Relaxed structures from a DFT study of Mg on C's site next to a vacancy of C in C (Fd-3m)

They can include metastable forms, forms that only their symmetry keeps from distorting, and reference structures, such as a clean host or a free molecule. Many lattices were held, and may come from another functional. Learned potentials proposed many of the starting structures, and made any amorphous part.

A supercell with the defect (214 C and 1 Mg atoms, charge -1, net moment 1 μB), relaxed in HSE06:
215
Lattice="0 0 10.6793 0 -10.6793 0 10.6793 0 0" pbc="T T T"
C 0.443 -10.239 0.44
C 4.007 -10.24 0.443
C 7.571 -10.242 0.444
C 2.225 -8.474 0.425
C 5.808 -8.481 0.446
C 9.342 -8.456 0.441
C 4.078 -6.781 0.374
C 0.437 -6.678 0.435
C 7.563 -6.677 0.444
C 9.342 -4.894 0.445
C 2.135 -4.789 0.383
C 0.422 -3.09 0.448
C 7.56 -3.117 0.446
C 2.223 -1.333 0.444
C 5.785 -1.338 0.445
C 9.337 -1.331 0.444
C 5.771 -4.906 0.452
C 3.999 -3.115 0.45
C 1.254 -7.656 1.243
C 3.117 -9.352 1.332
C 6.689 -9.36 1.331
C 10.224 -9.355 1.332
C 4.916 -7.595 1.313
C 8.454 -7.564 1.333
C 6.669 -5.787 1.335
C 10.233 -5.782 1.336
C 1.312 -3.976 1.328
C 4.888 -4.001 1.347
C 8.45 -4.004 1.336
C 3.112 -2.222 1.337
C 6.678 -2.222 1.337
C 10.221 -2.211 1.334
C 1.334 -0.444 1.334
C 4.897 -0.449 1.335
C 8.454 -0.447 1.334
Mg 2.7 -6.223 1.748
C 2.227 -10.234 2.223
C 5.797 -10.246 2.224
C 9.341 -10.237 2.223
C 0.447 -8.455 2.212
C 4.025 -8.474 2.225
C 7.568 -8.457 2.223
C 5.781 -6.679 2.218
C 9.346 -6.673 2.223
C 0.431 -4.875 2.232
C 7.562 -4.896 2.225
C 2.22 -3.102 2.229
C 5.793 -3.103 2.225
C 9.333 -3.104 2.226
C 0.441 -1.329 2.225
C 4.005 -1.333 2.226
C 7.566 -1.333 2.225
C 4.07 -4.787 2.316
C 4.913 -9.364 3.114
C 1.341 -9.34 3.108
C 8.457 -9.342 3.114
C 6.675 -7.564 3.112
C 10.242 -7.557 3.108
C 4.897 -5.777 3.118
C 8.453 -5.783 3.114
C 3.12 -3.976 3.136
C 6.675 -4.003 3.117
C 10.217 -3.987 3.115
C 1.332 -2.217 3.117
C 4.896 -2.219 3.12
C 8.45 -2.22 3.116
C 3.116 -0.444 3.116
C 6.68 -0.448 3.116
C 10.234 -0.441 3.114
C 3.206 -7.656 3.194
C 1.26 -5.698 3.188
C 0.448 -10.228 4.001
C 4.009 -10.239 4.007
C 7.568 -10.233 4.004
C 2.237 -8.455 4.002
C 5.79 -8.457 4.005
C 9.351 -8.45 4
C 0.449 -6.658 4.001
C 4.014 -6.678 4.012
C 7.566 -6.674 4.004
C 2.217 -4.876 4.018
C 5.795 -4.894 4.017
C 9.34 -4.89 4.006
C 0.442 -3.107 4.008
C 4.002 -3.091 4.026
C 7.564 -3.113 4.007
C 2.224 -1.329 4.008
C 5.788 -1.333 4.007
C 9.344 -1.331 4.005
C 3.117 -9.355 4.904
C 6.679 -9.345 4.894
C 10.238 -9.34 4.891
C 1.342 -7.557 4.887
C 4.91 -7.565 4.907
C 8.457 -7.563 4.893
C 3.113 -5.782 4.896
C 6.681 -5.784 4.901
C 10.225 -5.783 4.903
C 1.334 -3.987 4.911
C 4.894 -4.001 4.901
C 8.452 -4.003 4.897
C 3.115 -2.212 4.908
C 6.674 -2.225 4.897
C 10.232 -2.22 4.896
C 1.335 -0.441 4.895
C 4.897 -0.447 4.898
C 8.456 -0.443 4.895
C 2.227 -10.237 5.788
C 5.787 -10.235 5.784
C 9.347 -10.232 5.782
C 4.008 -8.456 5.787
C 7.568 -8.455 5.783
C 0.449 -8.45 5.778
C 2.226 -6.673 5.783
C 5.793 -6.675 5.792
C 9.342 -6.672 5.787
C 0.443 -4.89 5.789
C 4.004 -4.895 5.787
C 7.566 -4.894 5.789
C 2.224 -3.105 5.795
C 5.785 -3.115 5.789
C 9.343 -3.113 5.785
C 0.444 -1.331 5.785
C 4.005 -1.332 5.791
C 7.565 -1.334 5.785
C 1.336 -9.342 6.671
C 4.898 -9.348 6.674
C 8.457 -9.345 6.672
C 3.116 -7.564 6.674
C 6.68 -7.566 6.676
C 10.236 -7.563 6.672
C 1.335 -5.783 6.675
C 4.895 -5.786 6.678
C 8.453 -5.785 6.675
C 3.114 -4.004 6.679
C 6.673 -4.006 6.678
C 10.232 -4.003 6.677
C 1.333 -2.22 6.678
C 4.894 -2.227 6.679
C 8.453 -2.225 6.676
C 3.116 -0.447 6.675
C 6.675 -0.446 6.675
C 10.234 -0.443 6.673
C 0.445 -10.233 7.561
C 4.006 -10.242 7.558
C 7.566 -10.235 7.563
C 2.227 -8.456 7.561
C 5.788 -8.457 7.562
C 9.346 -8.454 7.561
C 0.445 -6.674 7.563
C 4.005 -6.677 7.566
C 7.567 -6.675 7.562
C 2.224 -4.895 7.567
C 5.783 -4.897 7.569
C 9.34 -4.894 7.563
C 0.443 -3.113 7.565
C 4.004 -3.118 7.569
C 7.562 -3.116 7.566
C 2.224 -1.333 7.563
C 5.785 -1.338 7.566
C 9.344 -1.334 7.564
C 3.118 -9.36 8.44
C 10.234 -9.345 8.45
C 4.897 -7.571 8.45
C 8.453 -7.566 8.449
C 10.227 -5.784 8.448
C 1.334 -0.448 8.448
C 6.676 -9.348 8.453
C 1.337 -7.564 8.455
C 3.114 -5.787 8.46
C 6.678 -5.79 8.45
C 1.333 -4.003 8.453
C 4.889 -4.012 8.464
C 8.45 -4.006 8.456
C 3.112 -2.221 8.451
C 6.672 -2.229 8.457
C 10.232 -2.225 8.455
C 4.896 -0.45 8.453
C 8.454 -0.446 8.453
C 2.225 -10.245 9.332
C 5.787 -10.242 9.342
C 9.345 -10.235 9.342
C 0.445 -8.457 9.338
C 4.004 -8.481 9.321
C 7.567 -8.457 9.341
C 2.231 -6.678 9.349
C 5.794 -6.677 9.335
C 9.337 -6.675 9.336
C 0.433 -4.894 9.334
C 7.56 -4.897 9.346
C 2.224 -3.103 9.336
C 5.78 -3.12 9.349
C 9.339 -3.115 9.344
C 0.442 -1.333 9.341
C 4.005 -1.338 9.344
C 7.563 -1.338 9.344
C 3.998 -4.906 9.359
C 1.335 -9.364 10.216
C 4.9 -9.356 10.229
C 8.455 -9.348 10.231
C 3.137 -7.594 10.214
C 6.679 -7.572 10.231
C 10.221 -7.565 10.219
C 1.331 -5.775 10.232
C 4.889 -5.813 10.241
C 8.451 -5.785 10.233
C 3.101 -4.002 10.241
C 6.665 -4.012 10.24
C 10.228 -4.001 10.234
C 1.33 -2.219 10.233
C 4.891 -2.229 10.238
C 8.45 -2.227 10.234
C 3.115 -0.449 10.232
C 6.676 -0.45 10.233
C 10.231 -0.447 10.231
